Formula, Symmetry, Case, Method, Remark, Result
Y2Pt2Sn, "P4/mbm, no. 127", -, LDA, -, computed band gap 0.00 eV
scandium(III) selenide, "P2_1/m, no. 11", "(010)-oriented surface, film thickness 9.5 Å", r2SCAN+D3(BJ)-ATM, -, surface energy σ 0.90 J m-2
A15 Mo3Al, -, -, r2SCAN+rVV10, -, density of states within about 0.4 eV of the Fermi energy 0.430 states/eV per atom
MgCdSSe, "P4/mmm, no. 123", -, r2SCAN+SOC, doubtful: it includes the strain energy of another functional's geometry, formation energy from the elements -1.10 eV per atom
Fe6Ga2Al, "C2/m, no. 12", -, SevenNet-l3i5 (machine-learned potential), -, V/N 12.5 Å³ per atom
Ta3O7F, "Cmmm, no. 65", -, r2SCAN+D3(BJ), -, formation energy from the elements -3.16 eV per atom
AlB2-type niobium diboride, -, "Te_B center, substitution level 1/16", LAK, -, density of states within about 0.4 eV of the Fermi energy 0.379 states/eV per atom
La2Cu3ZnAl4, "P-4m2, no. 115", "neutral Zn_Cu center (4-fold site), supercell of 30 atoms", HISS, -, density of states within about 0.4 eV of the Fermi energy 0.407 states/eV per atom